Relaxed structures from a DFT study of F on S's site in free-standing monolayer MoSSe (Janus 2H)

They can include metastable forms and reference structures, such as a clean host or a free molecule. Learned potentials proposed many of the starting structures, and made any amorphous part.

A slab (FMo36S35Se36, charge -2, net moment 1 μB), relaxed in r2SCAN+rVV10:
108
Lattice="19.4219 0 0 -9.7109 16.8198 0 0 0 19" pbc="T T F"
Se 0.038 1.89 7.75
Se 3.287 1.85 7.828
Se 1.629 4.724 7.827
Se 6.495 1.861 7.916
Se 9.723 1.867 7.947
Se 12.961 1.868 7.949
Se 4.872 4.681 7.897
Se 8.108 4.674 7.94
Se -0.017 7.467 7.933
Se 3.242 7.497 7.916
Se 6.484 7.487 7.94
Se 1.612 10.282 7.942
Se 4.86 10.289 7.947
Se 3.238 13.085 7.949
Se 6.481 13.093 7.949
Se -4.871 15.874 7.934
Se -1.619 15.877 7.942
Se 1.622 15.884 7.949
Se 4.869 15.893 7.944
Se 16.226 1.895 7.978
Se -1.64 4.586 7.984
Se 11.343 4.676 7.966
Se 14.573 4.677 7.974
Se -3.234 7.459 7.97
Se 9.723 7.482 7.967
Se 12.957 7.48 7.98
Se -4.856 10.278 7.977
Se -1.626 10.273 7.963
Se 8.104 10.288 7.966
Se 11.338 10.283 7.98
Se -6.486 13.091 7.97
Se -3.245 13.078 7.963
Se -0.005 13.079 7.95
Se 9.72 13.085 7.975
Se -8.177 15.909 7.985
Se 8.136 15.905 7.978
Mo 1.638 2.815 9.414
Mo 3.223 0.032 9.595
Mo 6.466 0.001 9.618
Mo 16.187 0 9.639
Mo -0.05 0.232 9.641
Mo -1.44 2.643 9.642
Mo 4.857 2.804 9.572
Mo 8.092 2.799 9.624
Mo 11.336 2.792 9.644
Mo 0.021 5.578 9.594
Mo 3.239 5.607 9.572
Mo 6.474 5.606 9.614
Mo 9.711 5.605 9.646
Mo -1.614 8.399 9.648
Mo 1.616 8.402 9.617
Mo 4.852 8.411 9.624
Mo 8.092 8.41 9.646
Mo 0 11.212 9.641
Mo 3.233 11.211 9.634
Mo 6.468 11.223 9.644
Mo -4.862 14.025 9.649
Mo -1.619 14.016 9.641
Mo 1.615 14.014 9.637
Mo 4.856 14.02 9.639
Mo -0.003 16.817 9.634
Mo 3.241 16.818 9.639
Mo 14.547 2.817 9.653
Mo 12.954 5.608 9.665
Mo 16.173 5.606 9.67
Mo -4.84 8.411 9.667
Mo 11.335 8.412 9.665
Mo -6.465 11.225 9.667
Mo -3.235 11.214 9.657
Mo 9.717 11.217 9.666
Mo 8.095 13.991 9.653
Mo 11.324 14.005 9.67
S 3.159 1.906 11.066
S 6.447 1.873 11.13
S 16.211 1.87 11.15
S -1.559 4.578 11.125
S 1.612 4.586 11.066
S 4.838 4.662 11.106
S 8.079 4.665 11.15
S 0.015 7.434 11.138
S 3.228 7.45 11.129
S 6.461 7.466 11.15
S -4.884 15.918 11.139
S 8.106 15.905 11.15
S -8.145 15.983 11.125
F -0.391 1.643 11.25
S 9.703 1.864 11.156
S 12.948 1.857 11.173
S 11.325 4.662 11.171
S 14.57 4.666 11.19
S -3.216 7.469 11.191
S 9.705 7.471 11.173
S 12.956 7.478 11.187
S -4.845 10.284 11.189
S -1.608 10.272 11.17
S 1.618 10.264 11.152
S 4.847 10.274 11.156
S 8.082 10.279 11.171
S 11.336 10.283 11.187
S -6.469 13.102 11.191
S -3.237 13.094 11.171
S 0 13.081 11.162
S 3.234 13.08 11.157
S 6.464 13.087 11.174
S 9.708 13.087 11.19
S -1.631 15.892 11.153
S 1.616 15.883 11.157
S 4.863 15.889 11.163

A slab (FMo36S35Se36, charge -2, net moment 3 μB), relaxed in r2SCAN+rVV10:
108
Lattice="19.4219 0 0 -9.7109 16.8198 0 0 0 19" pbc="T T F"
Se 3.285 1.849 7.844
Se 1.624 4.715 7.849
Se -0.006 1.866 7.933
Se 6.494 1.862 7.911
Se 9.718 1.868 7.931
Se 12.947 1.872 7.935
Se 16.173 1.876 7.924
Se -1.634 4.665 7.915
Se 4.863 4.677 7.905
Se 8.099 4.675 7.929
Se 11.333 4.677 7.94
Se 14.564 4.678 7.944
Se -3.24 7.474 7.945
Se -0.008 7.476 7.929
Se 3.241 7.495 7.912
Se 6.479 7.483 7.929
Se 9.715 7.481 7.943
Se 12.949 7.479 7.948
Se -4.855 10.277 7.948
Se -1.621 10.278 7.939
Se 1.616 10.283 7.928
Se 4.859 10.288 7.932
Se 8.097 10.285 7.94
Se 11.332 10.282 7.948
Se -6.474 13.078 7.944
Se -3.235 13.076 7.937
Se 0 13.079 7.933
Se 3.236 13.083 7.931
Se 6.478 13.087 7.934
Se 9.714 13.085 7.942
Se -8.093 15.869 7.905
Se -4.849 15.873 7.923
Se -1.612 15.878 7.926
Se 1.618 15.883 7.93
Se 4.852 15.885 7.923
Se 8.095 15.891 7.928
Mo 1.703 2.84 9.483
Mo 3.232 0.003 9.592
Mo 16.164 0.007 9.615
Mo 4.86 2.794 9.578
Mo 8.095 2.801 9.612
Mo 11.328 2.806 9.624
Mo 14.561 2.805 9.626
Mo 17.761 2.83 9.608
Mo -3.223 5.603 9.631
Mo -0.002 5.589 9.598
Mo 3.232 5.614 9.579
Mo 6.471 5.607 9.608
Mo 9.712 5.607 9.625
Mo 12.946 5.609 9.632
Mo -4.855 8.412 9.636
Mo -1.617 8.41 9.626
Mo 1.618 8.413 9.61
Mo 4.854 8.413 9.613
Mo 8.091 8.414 9.626
Mo 11.33 8.412 9.636
Mo -6.47 11.213 9.636
Mo -3.235 11.213 9.632
Mo 0.003 11.212 9.622
Mo 3.234 11.215 9.619
Mo 6.477 11.217 9.625
Mo 9.711 11.218 9.631
Mo -8.085 14.032 9.629
Mo -4.85 14.015 9.622
Mo -1.617 14.017 9.622
Mo 1.618 14.015 9.62
Mo 4.85 14.022 9.617
Mo 8.094 14.02 9.623
Mo -9.665 16.782 9.599
Mo -3.23 16.816 9.608
Mo 0 16.816 9.617
Mo 3.236 16.812 9.618
F -0.293 1.734 10.862
S 3.204 1.878 11.09
S 6.463 1.869 11.121
S 9.706 1.865 11.138
S 12.943 1.863 11.14
S 16.182 1.872 11.134
S 1.612 4.625 11.089
S -1.593 4.657 11.143
S 4.84 4.662 11.101
S 8.084 4.669 11.134
S 11.326 4.671 11.148
S 14.571 4.671 11.146
S 0.007 7.458 11.126
S 3.233 7.464 11.123
S 6.466 7.472 11.134
S 9.705 7.474 11.148
S -1.611 10.277 11.148
S 1.62 10.275 11.138
S 4.852 10.278 11.138
S 8.09 10.283 11.148
S -6.468 13.091 11.149
S -3.233 13.087 11.147
S 0.001 13.081 11.142
S 3.237 13.082 11.14
S 6.471 13.091 11.14
S 9.712 13.095 11.144
S -8.075 15.914 11.148
S -4.859 15.897 11.124
S -1.619 15.887 11.137
S 1.616 15.884 11.14
S 4.852 15.885 11.139
S 8.108 15.906 11.115
S -3.23 7.474 11.151
S 12.949 7.475 11.156
S -4.85 10.28 11.156
S 11.328 10.284 11.155

A slab (FMo36S35Se36, charge -2, net moment 1 μB), relaxed in r2SCAN+rVV10:
108
Lattice="19.4219 0 0 -9.7109 16.8198 0 0 0 19" pbc="T T F"
Se 3.288 1.848 7.84
Se 1.626 4.726 7.839
Se 0.003 1.87 7.936
Se 6.496 1.861 7.912
Se 9.718 1.866 7.933
Se 12.949 1.87 7.939
Se 16.177 1.875 7.925
Se -1.632 4.655 7.929
Se 4.865 4.677 7.905
Se 8.102 4.673 7.927
Se 11.335 4.674 7.944
Se 14.566 4.675 7.949
Se -0.01 7.477 7.929
Se 3.241 7.497 7.912
Se 6.48 7.482 7.927
Se 9.716 7.478 7.946
Se -1.626 10.276 7.944
Se 1.613 10.283 7.93
Se 4.857 10.286 7.933
Se 8.097 10.282 7.944
Se -3.243 13.076 7.944
Se -0.006 13.078 7.937
Se 3.232 13.08 7.933
Se 6.476 13.082 7.939
Se 9.714 13.08 7.949
Se -8.113 15.881 7.929
Se -4.859 15.875 7.929
Se -1.617 15.877 7.93
Se 1.615 15.881 7.932
Se 4.85 15.882 7.927
Se 8.094 15.875 7.926
Se -3.241 7.468 7.952
Se 12.949 7.476 7.955
Se -4.859 10.276 7.956
Se 11.331 10.279 7.955
Se -6.482 13.082 7.952
Mo 1.715 2.858 9.473
Mo 3.227 0.018 9.598
Mo 4.857 2.79 9.576
Mo 8.096 2.804 9.613
Mo 11.327 2.803 9.627
Mo 14.567 2.803 9.63
Mo 17.773 2.802 9.612
Mo -3.228 5.593 9.638
Mo 0.011 5.588 9.598
Mo 3.227 5.614 9.576
Mo 6.475 5.607 9.605
Mo 9.711 5.602 9.627
Mo 12.95 5.604 9.638
Mo -1.615 8.407 9.629
Mo 1.615 8.411 9.61
Mo 4.858 8.412 9.613
Mo 8.089 8.411 9.627
Mo 11.331 8.41 9.641
Mo 14.565 8.408 9.643
Mo -3.237 11.213 9.637
Mo -0.002 11.208 9.625
Mo 3.233 11.212 9.62
Mo 6.473 11.211 9.627
Mo 9.71 11.215 9.638
Mo 12.946 11.212 9.643
Mo -8.099 14.03 9.639
Mo -4.856 14.02 9.629
Mo -1.623 14.016 9.625
Mo 1.616 14.014 9.622
Mo 4.845 14.019 9.62
Mo 8.093 14.017 9.63
Mo -3.237 16.815 9.61
Mo -0.003 16.816 9.62
Mo 3.234 16.809 9.62
Mo 6.47 16.817 9.611
Mo 9.696 16.794 9.612
F -0.273 1.711 10.875
S 3.199 1.891 11.088
S 6.463 1.871 11.121
S 9.705 1.865 11.139
S 12.945 1.86 11.141
S 16.186 1.862 11.136
S -1.585 4.644 11.135
S 1.619 4.628 11.088
S 4.84 4.663 11.095
S 8.082 4.669 11.135
S 0.008 7.454 11.127
S 3.234 7.464 11.121
S 6.466 7.468 11.135
S 1.618 10.272 11.139
S 4.849 10.274 11.139
S -0.002 13.08 11.143
S 3.233 13.079 11.14
S 6.465 13.084 11.141
S -8.1 15.927 11.136
S -4.869 15.902 11.128
S -1.624 15.888 11.139
S 1.614 15.883 11.14
S 4.856 15.885 11.137
S 8.088 15.889 11.135
S 11.326 4.667 11.15
S 14.571 4.665 11.153
S -3.228 7.468 11.154
S 9.703 7.471 11.15
S 12.948 7.471 11.16
S -4.854 10.279 11.16
S -1.614 10.274 11.151
S 8.087 10.277 11.15
S 11.326 10.28 11.161
S -6.476 13.092 11.155
S -3.238 13.087 11.151
S 9.707 13.089 11.153

A slab (FMo36S35Se36, charge -2, net moment 1 μB), relaxed in r2SCAN+rVV10:
108
Lattice="19.4219 0 0 -9.7109 16.8198 0 0 0 19" pbc="T T F"
Se 3.286 1.847 7.843
Se 1.621 4.715 7.845
Se 0.001 1.863 7.929
Se 6.492 1.861 7.912
Se 9.715 1.868 7.931
Se 12.944 1.873 7.935
Se 16.169 1.882 7.92
Se -1.636 4.656 7.919
Se 4.861 4.675 7.905
Se 8.098 4.674 7.927
Se 11.331 4.677 7.941
Se 14.561 4.679 7.946
Se -3.24 7.469 7.946
Se -0.01 7.473 7.929
Se 3.24 7.493 7.911
Se 6.478 7.481 7.928
Se 9.714 7.48 7.944
Se -4.856 10.274 7.95
Se -1.623 10.275 7.94
Se 1.615 10.28 7.928
Se 4.858 10.286 7.931
Se 8.098 10.284 7.941
Se 11.332 10.282 7.949
Se -6.474 13.076 7.945
Se -3.235 13.074 7.938
Se -0.001 13.077 7.934
Se 3.236 13.081 7.931
Se 6.479 13.088 7.932
Se 9.714 13.086 7.941
Se -8.089 15.864 7.903
Se -4.848 15.872 7.921
Se -1.613 15.877 7.926
Se 1.617 15.883 7.93
Se 4.849 15.885 7.921
Se 8.092 15.896 7.925
Se 12.947 7.479 7.95
Mo 1.705 2.843 9.48
Mo 3.234 0.003 9.594
Mo 16.156 0.023 9.61
Mo 4.855 2.79 9.578
Mo 8.093 2.803 9.614
Mo 11.324 2.805 9.624
Mo 14.561 2.805 9.627
Mo 17.757 2.809 9.607
Mo -3.224 5.598 9.632
Mo -0.003 5.584 9.598
Mo 3.227 5.611 9.579
Mo 6.47 5.605 9.605
Mo 9.708 5.606 9.625
Mo 12.944 5.609 9.636
Mo -4.855 8.408 9.637
Mo -1.616 8.406 9.628
Mo 1.618 8.407 9.609
Mo 4.855 8.411 9.612
Mo 8.088 8.413 9.626
Mo 11.329 8.413 9.636
Mo -6.471 11.21 9.639
Mo -3.236 11.212 9.632
Mo 0.001 11.208 9.622
Mo 3.233 11.213 9.619
Mo 6.476 11.217 9.622
Mo 9.712 11.22 9.631
Mo -8.087 14.03 9.629
Mo -4.849 14.016 9.622
Mo -1.618 14.014 9.623
Mo 1.618 14.015 9.619
Mo 4.852 14.022 9.615
Mo 8.094 14.023 9.62
Mo -9.657 16.784 9.593
Mo -3.232 16.813 9.607
Mo -0.002 16.817 9.617
Mo 3.236 16.811 9.618
F -0.291 1.752 10.861
S 3.2 1.878 11.09
S 6.461 1.867 11.12
S 9.705 1.865 11.138
S 12.94 1.863 11.139
S 16.175 1.872 11.138
S -1.594 4.645 11.138
S 1.614 4.622 11.087
S 4.838 4.66 11.1
S 8.08 4.67 11.135
S 11.322 4.669 11.148
S 14.569 4.672 11.148
S 0.008 7.452 11.125
S 3.233 7.463 11.122
S 6.464 7.469 11.134
S 9.704 7.474 11.148
S -1.612 10.275 11.147
S 1.619 10.27 11.137
S 4.853 10.277 11.136
S 8.089 10.284 11.146
S -6.469 13.091 11.148
S -3.235 13.085 11.147
S 0.003 13.079 11.141
S 3.237 13.082 11.137
S 6.471 13.091 11.138
S 9.71 13.097 11.144
S -8.074 15.914 11.148
S -4.858 15.896 11.126
S -1.62 15.887 11.137
S 1.615 15.883 11.139
S 4.854 15.887 11.138
S 8.109 15.912 11.105
S -3.23 7.468 11.152
S 12.947 7.476 11.157
S -4.85 10.277 11.156
S 11.326 10.284 11.156

A slab (FMo36S35Se36, charge -2, net moment 1 μB), relaxed in HSE06:
108
Lattice="19.289 0 0 -9.6445 16.7047 0 0 0 19" pbc="T T F"
Se 16.028 1.828 7.845
Se -1.604 4.684 7.848
Se 0.018 1.841 7.946
Se 12.839 1.846 7.911
Se 3.232 1.862 7.938
Se 6.432 1.859 7.938
Se 9.639 1.854 7.932
Se 1.628 4.634 7.924
Se 4.826 4.647 7.948
Se 8.034 4.644 7.941
Se 11.245 4.642 7.926
Se 14.463 4.641 7.907
Se -3.217 7.443 7.912
Se 0.011 7.422 7.937
Se 3.22 7.425 7.949
Se 9.641 7.429 7.942
Se 12.855 7.431 7.926
Se -4.825 10.216 7.933
Se -1.603 10.211 7.932
Se 1.611 10.207 7.944
Se 11.247 10.216 7.941
Se -6.433 12.999 7.936
Se -3.213 12.992 7.935
Se 0.002 12.988 7.939
Se 3.213 12.986 7.943
Se 6.426 12.985 7.948
Se 9.64 12.997 7.946
Se -8.036 15.786 7.942
Se -4.816 15.776 7.927
Se -1.605 15.774 7.934
Se 1.602 15.768 7.93
Se 4.817 15.763 7.932
Se 8.032 15.752 7.912
Se 6.43 7.428 7.951
Se 4.822 10.206 7.952
Se 8.035 10.212 7.951
Mo 17.596 2.822 9.472
Mo 3.248 0.007 9.616
Mo 16.078 0.001 9.597
Mo 1.657 2.82 9.616
Mo 4.835 2.79 9.622
Mo 8.043 2.786 9.617
Mo 11.251 2.783 9.604
Mo 14.464 2.766 9.569
Mo 0.003 5.549 9.599
Mo -3.203 5.575 9.57
Mo 3.206 5.571 9.629
Mo 6.434 5.571 9.627
Mo 9.646 5.568 9.615
Mo 12.861 5.567 9.597
Mo -4.822 8.353 9.603
Mo -1.608 8.352 9.605
Mo 1.609 8.352 9.623
Mo 4.823 8.352 9.631
Mo 8.038 8.355 9.629
Mo 11.255 8.356 9.616
Mo -6.43 11.14 9.617
Mo -3.212 11.136 9.613
Mo -0.001 11.133 9.618
Mo 3.212 11.136 9.629
Mo 6.426 11.135 9.632
Mo 9.643 11.142 9.625
Mo -8.038 13.919 9.618
Mo -4.816 13.924 9.612
Mo -1.606 13.919 9.616
Mo 1.607 13.92 9.618
Mo 4.817 13.916 9.62
Mo 8.024 13.927 9.629
Mo 9.579 16.649 9.611
Mo -3.211 16.697 9.614
Mo 0.002 16.702 9.611
Mo 3.208 16.702 9.604
F 0.331 1.69 10.86
S 3.237 1.859 11.128
S 6.44 1.851 11.128
S 9.653 1.853 11.123
S 12.871 1.859 11.108
S 16.107 1.871 11.076
S -1.607 4.592 11.074
S 1.59 4.639 11.142
S 4.823 4.642 11.136
S 8.045 4.64 11.133
S 11.262 4.638 11.118
S 14.484 4.627 11.081
S -3.214 7.411 11.108
S -0.007 7.407 11.115
S 3.212 7.426 11.142
S 6.431 7.424 11.142
S 9.653 7.421 11.132
S 12.868 7.418 11.117
S -4.819 10.204 11.123
S -1.609 10.202 11.125
S 1.6 10.206 11.137
S 4.818 10.207 11.144
S 8.041 10.213 11.142
S 11.255 10.211 11.131
S -6.425 12.998 11.127
S -3.215 12.99 11.126
S -0.001 12.989 11.13
S 3.211 12.996 11.137
S 6.42 12.994 11.141
S 9.644 13.001 11.134
S -8.046 15.785 11.107
S -4.81 15.772 11.132
S -1.602 15.776 11.127
S 1.608 15.779 11.125
S 4.822 15.786 11.116
S 8.002 15.787 11.155

A slab (FMo36S35Se36, charge +1), relaxed in HSE06:
108
Lattice="19.289 0 0 -9.6445 16.7047 0 0 0 19" pbc="T T F"
Se 0.004 1.854 7.874
Se 3.217 1.876 7.896
Se 6.432 1.86 7.917
Se 9.647 1.858 7.921
Se 12.862 1.86 7.917
Se 16.078 1.876 7.896
Se -1.623 4.627 7.896
Se 1.628 4.628 7.896
Se 4.83 4.643 7.92
Se 8.041 4.642 7.924
Se 11.252 4.642 7.923
Se 14.463 4.642 7.919
Se -3.217 7.42 7.917
Se 0.002 7.415 7.911
Se 3.222 7.421 7.917
Se 6.435 7.424 7.924
Se 9.646 7.423 7.926
Se 12.858 7.423 7.923
Se -4.823 10.205 7.921
Se -1.607 10.204 7.917
Se 1.611 10.204 7.917
Se 4.827 10.206 7.921
Se 8.04 10.205 7.924
Se 11.252 10.205 7.924
Se -6.432 12.988 7.917
Se -3.216 12.991 7.917
Se 0.002 12.991 7.917
Se 3.22 12.992 7.917
Se 6.436 12.988 7.917
Se 9.646 12.984 7.92
Se -8.053 15.764 7.896
Se -4.827 15.779 7.911
Se -1.607 15.778 7.917
Se 1.612 15.778 7.916
Se 4.831 15.779 7.911
Se 8.058 15.764 7.896
Mo 0.003 0.002 9.558
Mo 3.188 0.015 9.578
Mo 6.423 0.004 9.597
Mo 9.647 0.001 9.6
Mo 12.87 0.005 9.597
Mo 16.105 0.015 9.578
Mo -1.599 2.779 9.559
Mo 1.607 2.781 9.559
Mo 4.817 2.783 9.6
Mo 8.037 2.785 9.604
Mo 11.257 2.785 9.604
Mo 14.477 2.784 9.599
Mo 0.002 5.534 9.578
Mo -3.21 5.559 9.6
Mo 3.214 5.56 9.6
Mo 6.432 5.567 9.607
Mo 9.646 5.567 9.609
Mo 12.861 5.567 9.607
Mo -4.821 8.348 9.604
Mo -1.606 8.341 9.597
Mo 1.61 8.341 9.597
Mo 4.825 8.348 9.605
Mo 8.039 8.351 9.609
Mo 11.254 8.351 9.609
Mo -6.431 11.136 9.604
Mo -3.215 11.134 9.6
Mo 0.002 11.131 9.598
Mo 3.218 11.134 9.6
Mo 6.435 11.136 9.605
Mo 9.646 11.135 9.608
Mo -8.039 13.925 9.6
Mo -4.829 13.924 9.597
Mo -1.609 13.921 9.598
Mo 1.613 13.921 9.598
Mo 4.833 13.924 9.597
Mo 8.043 13.926 9.6
F 0.005 1.853 10.764
S 3.182 1.862 11.095
S 6.425 1.855 11.116
S 9.647 1.855 11.119
S 12.869 1.856 11.116
S 16.112 1.862 11.096
S -1.594 4.604 11.096
S 1.598 4.605 11.095
S 4.822 4.637 11.119
S 8.039 4.638 11.124
S 11.255 4.638 11.124
S 14.472 4.637 11.119
S -3.21 7.416 11.116
S 0.002 7.395 11.103
S 3.214 7.417 11.117
S 6.431 7.423 11.124
S 9.647 7.423 11.126
S 12.862 7.423 11.124
S -4.82 10.207 11.119
S -1.605 10.2 11.113
S 1.609 10.2 11.113
S 4.824 10.207 11.119
S 8.039 10.208 11.125
S 11.254 10.208 11.124
S -6.431 12.997 11.116
S -3.218 12.995 11.113
S 0.002 12.991 11.112
S 3.222 12.995 11.113
S 6.436 12.997 11.117
S 9.647 12.994 11.119
S -8.059 15.802 11.096
S -4.844 15.789 11.102
S -1.612 15.778 11.113
S 1.616 15.779 11.113
S 4.849 15.79 11.103
S 8.063 15.802 11.095

A slab (FMo36S35Se36, net moment 1 μB), relaxed in HSE06:
108
Lattice="19.289 0 0 -9.6445 16.7047 0 0 0 19" pbc="T T F"
Se 16.018 1.837 7.848
Se -1.619 4.699 7.848
Se -0.015 1.865 7.936
Se 3.209 1.873 7.932
Se 6.426 1.86 7.935
Se 9.634 1.856 7.93
Se 12.833 1.85 7.911
Se 1.622 4.611 7.946
Se 8.028 4.645 7.942
Se 11.238 4.644 7.925
Se 14.451 4.649 7.903
Se -3.223 7.45 7.911
Se 0.01 7.423 7.935
Se 9.635 7.43 7.943
Se 12.849 7.435 7.925
Se -4.827 10.218 7.93
Se -1.604 10.213 7.932
Se 1.613 10.206 7.947
Se 11.243 10.214 7.942
Se -6.435 12.994 7.935
Se -3.215 12.994 7.931
Se 0.003 12.991 7.938
Se 3.22 12.989 7.947
Se -8.054 15.773 7.933
Se -4.824 15.778 7.928
Se -1.609 15.776 7.931
Se 1.605 15.771 7.932
Se 4.828 15.769 7.936
Se 8.07 15.779 7.946
Se 4.819 4.644 7.951
Se 3.216 7.416 7.956
Se 6.425 7.427 7.954
Se 4.824 10.207 7.958
Se 8.033 10.211 7.954
Se 6.438 12.996 7.956
Se 9.64 12.993 7.951
Mo 17.591 2.837 9.473
Mo 0.029 0.008 9.619
Mo 3.207 0.004 9.607
Mo 6.427 0.001 9.613
Mo 9.643 0 9.613
Mo 12.858 0.005 9.606
Mo 16.091 0.014 9.602
Mo 1.615 2.755 9.619
Mo 4.823 2.78 9.625
Mo 8.033 2.784 9.619
Mo 11.245 2.785 9.606
Mo 14.452 2.779 9.572
Mo -0.004 5.547 9.602
Mo -3.217 5.583 9.572
Mo 3.207 5.555 9.638
Mo 6.427 5.568 9.633
Mo 9.641 5.569 9.619
Mo 12.853 5.572 9.598
Mo 1.606 8.348 9.629
Mo 4.82 8.349 9.639
Mo -4.827 8.358 9.606
Mo -1.613 8.351 9.606
Mo 8.035 8.354 9.634
Mo 11.249 8.355 9.619
Mo -6.432 11.14 9.619
Mo -3.216 11.138 9.613
Mo -0.001 11.135 9.621
Mo 3.214 11.137 9.634
Mo 6.432 11.14 9.639
Mo 9.644 11.139 9.634
Mo -8.034 13.922 9.625
Mo -4.824 13.922 9.613
Mo -1.609 13.921 9.615
Mo 1.608 13.922 9.621
Mo 4.825 13.924 9.629
Mo 8.045 13.934 9.638
F 0.271 1.699 10.902
S 3.215 1.848 11.133
S 6.432 1.851 11.135
S 9.646 1.856 11.129
S 12.864 1.864 11.114
S 16.099 1.886 11.081
S -1.621 4.604 11.081
S 1.577 4.604 11.13
S 4.821 4.632 11.149
S 8.04 4.636 11.14
S 11.257 4.64 11.124
S 14.472 4.637 11.09
S -3.219 7.416 11.114
S -0.012 7.405 11.123
S 9.648 7.422 11.14
S 12.862 7.42 11.124
S -4.821 10.207 11.129
S -1.612 10.203 11.129
S 1.6 10.206 11.144
S 11.257 10.208 11.14
S -6.424 12.993 11.135
S -3.217 12.994 11.129
S -0.003 12.994 11.134
S 3.213 13 11.144
S 9.651 12.997 11.149
S -8.03 15.78 11.133
S -4.828 15.78 11.126
S -1.609 15.778 11.129
S 1.61 15.784 11.129
S 4.833 15.796 11.123
S 8.053 15.821 11.13
S 3.206 7.416 11.15
S 6.43 7.422 11.152
S 4.82 10.21 11.152
S 8.039 10.21 11.152
S 6.432 13.004 11.15

A slab (FMo36S35Se36, charge +1), relaxed in rev-vdW-DF2:
108
Lattice="19.416 0 0 -9.708 16.8147 0 0 0 19" pbc="T T F"
Se 0.001 1.869 7.848
Se 3.238 1.888 7.878
Se 6.472 1.874 7.902
Se 9.708 1.872 7.905
Se 12.945 1.874 7.9
Se 16.18 1.889 7.876
Se -1.636 4.662 7.876
Se 1.636 4.663 7.878
Se 4.86 4.674 7.902
Se 8.091 4.673 7.907
Se 11.324 4.673 7.906
Se 14.556 4.674 7.902
Se -3.242 7.47 7.9
Se 0 7.468 7.892
Se 3.241 7.47 7.9
Se 6.475 7.473 7.906
Se 9.707 7.473 7.908
Se 12.94 7.473 7.906
Se -4.858 10.274 7.904
Se -1.621 10.273 7.9
Se 1.619 10.273 7.9
Se 4.857 10.274 7.904
Se 8.091 10.272 7.906
Se 11.324 10.273 7.906
Se -6.477 13.075 7.901
Se -3.241 13.078 7.901
Se -0.001 13.078 7.901
Se 3.239 13.078 7.9
Se 6.477 13.075 7.9
Se 9.708 13.071 7.902
Se -8.105 15.869 7.878
Se -4.858 15.883 7.893
Se -1.62 15.883 7.901
Se 1.62 15.884 7.9
Se 4.859 15.883 7.892
Se 8.108 15.869 7.876
Mo 0.001 0.009 9.561
Mo 3.211 0.016 9.583
Mo 6.463 0.006 9.606
Mo 9.708 0.003 9.609
Mo 12.953 0.006 9.604
Mo 16.208 0.016 9.581
Mo -1.61 2.799 9.561
Mo 1.612 2.799 9.562
Mo 4.847 2.805 9.609
Mo 8.088 2.805 9.613
Mo 11.329 2.805 9.612
Mo 14.571 2.804 9.607
Mo -0.001 5.574 9.582
Mo 3.233 5.597 9.608
Mo 6.472 5.605 9.615
Mo 9.708 5.605 9.616
Mo 12.943 5.605 9.615
Mo 16.182 5.597 9.607
Mo -1.619 8.396 9.604
Mo 1.618 8.397 9.604
Mo 4.855 8.404 9.612
Mo 8.09 8.407 9.616
Mo 11.325 8.407 9.616
Mo 14.56 8.404 9.612
Mo -3.239 11.208 9.609
Mo -0.001 11.206 9.606
Mo 3.238 11.209 9.608
Mo 6.476 11.21 9.612
Mo 9.707 11.209 9.615
Mo 12.94 11.21 9.612
Mo -4.864 14.017 9.606
Mo -1.622 14.014 9.607
Mo 1.621 14.014 9.606
Mo 4.864 14.017 9.604
Mo 8.096 14.019 9.607
Mo 11.32 14.018 9.608
F 0.004 1.869 10.785
S 3.198 1.877 11.119
S 6.464 1.87 11.143
S 9.709 1.869 11.145
S 12.953 1.869 11.141
S 16.221 1.876 11.117
S -1.605 4.633 11.118
S 1.605 4.633 11.118
S 4.851 4.67 11.146
S 11.326 4.67 11.15
S 14.564 4.669 11.145
S -0.001 7.444 11.128
S -3.234 7.465 11.142
S 3.233 7.466 11.142
S 12.944 7.473 11.15
S -4.855 10.275 11.145
S -1.618 10.268 11.139
S 1.617 10.268 11.138
S 4.854 10.276 11.144
S 8.09 10.276 11.15
S 11.325 10.276 11.15
S -6.478 13.084 11.142
S -3.243 13.082 11.139
S 0 13.078 11.138
S 3.243 13.082 11.138
S 6.477 13.084 11.141
S 9.707 13.081 11.145
S -8.116 15.911 11.117
S -4.879 15.895 11.129
S -1.625 15.884 11.139
S 1.625 15.884 11.138
S 4.881 15.896 11.126
S 8.117 15.911 11.117
S 8.089 4.67 11.151
S 6.471 7.473 11.15
S 9.708 7.473 11.151
